compound, symmetry, system, method, remark, hole effective mass (harmonic mean over directions) [m0]
S2SeZn3, P3m1, -, GLLB-SC, -, 0.375
chrysoberyl (beryllium aluminium oxide), -, -, MS2, -, 1.111
CaGeMoO6, P312, with the lattice vectors of SrGeMoO6, DFT (PBE), doubtful, 2.907
titanium(IV) bromide, C2/c, +1.2% isotropic strain within the (001) plane, DFT (PBE), doubtful, 1.003
GaN3ScY, C2/m, with the lattice vectors of YScAlN3, DFT (PBE), -, 0.444
AlAs3Ga2, P-4m2, -, PBE+D3(BJ), -, 0.128
KLaO6Zr2, Amm2, -, AM05, -, 1.401
CsH6KO6Sn, R3, -, DFT (PBE), doubtful, 3.724